Simulation summary

crystal, case, functional, remark, "removal energy (at the easiest site found, with any ligands taken from the surface) [eV]"
"F-adsorbed W(100) (θ = 30.0 F/nm², initially adsorbate-free surface)", "removal of one surface atom as WF4(g), 0.80 nm² supercell", RPBE//r2SCAN+rVV10, "not checked against measurements; a rebuilt layer, which a real surface needn't reach; an upper bound; r2SCAN+rVV10's magnetism here may be an artefact", 2.16